First-principles data

Calculations on the (010) surface of K2SrZn2S4 (space group C2/m, monoclinic) (slab thickness = 8.0 Å) with r²SCAN+D3(BJ)-ATM yield a surface energy of 0.72 J/m².
Calculations on MgZrRhIn (space group F-43m, cubic) with DFT-HSE06 yield a mean electron effective mass of 0.61 electron masses.
Calculations on a neutral Fr vacancy (next to 4 F and 2 H) in Fr5HF4 (space group I4/m) (30-atom cell, from the pure elements) with DFT-PBEsol yield a formation energy of 2.63 eV.
With r²SCAN+D3(BJ)-ATM, we obtain for the (101) surface of BaSr2Sc2O6 (space group I4/mmm, tetragonal) (slab thickness = 8.0 Å) an electron affinity of 1.33 eV.
With DFT-PBEsol, we obtain for Pb substituting for Ru in Lu2Ru2O7 (space group Fd-3m) (1 in 8) (remark: doubtful) a density of states within about 0.4 eV of the Fermi level of 0.446 states/eV per atom, a spin polarisation near the Fermi level of -41.48 %, a net spin moment of the cell of 9.668 μB and a largest spin moment on one atom of 1.201 μB.
With DFT-PBEsol, we obtain for the (100) surface of CoAgAl2 (space group I-4m2, tetragonal) (slab thickness = 11.0 Å) a surface energy of 1.72 J/m².
With r²SCAN+D3(BJ), we obtain for a Sb-on-Se substitution (Sb_{Se}) (site 5 of 5) in Hf3TiSe5Te3 (space group P3m1, trigonal) (with 5% antimony) a lattice constant a of 3.771 Å, a lattice constant c of 25.70 Å, a mean distance from the doped site to its 3 nearest neighbours of 2.887 Å and a change in volume per atom of 0.103 %.
Calculations on SnPb2Mg2Se2Te3 (space group Imm2, orthorhombic) with PET-MAD-S 1.6 (machine-learned potential) yield a formation energy of -0.73 eV per atom.